Computed values

chalcopyrite CuGaSe2(110) surface, 8.0 Å thick film; rev-vdW-DF2 (remark: doubtful: it includes the strain energy of another functional's geometry); surface energy 0.49 J/m2
rock-salt ZrN (Fm-3m), P at the N position, 6.25% P-doped; DFT-PBE; density of states within about 0.4 eV of the Fermi level 0.331 states/eV per atom
Y2Zn17 (R-3m), Ni at the Zn position (14-fold site), 5.88% Ni-doped; DFT-r2SCAN; lattice constant a 8.803 Å; lattice constant c 12.95 Å; mean distance from the doped site to its 14 nearest neighbours 2.772 Å; change in volume per atom -1.424 %
LiYHfZr (P3m1); DFT-PBE; density of states within about 0.4 eV of the Fermi level 1.075 states/eV per atom